formula; symmetry; system; functional; result
monoclinic ordered Sb₂Te₂.₅Se₀.₅; Cm, no. 8; -; r2SCAN+rVV10; compression modulus 31 GPa
orthorhombic distrontium cerate(010) slab; Pbam, no. 55; on: anion; r2SCAN meta-GGA; energy of adsorption E_ad of H bound to an anion -0.01 eV